disilver carbonate in P2₁/m, Sn_{Ag} defect, 1 in 12 / r2SCAN meta-GGA / substitution energy: -0.32 eV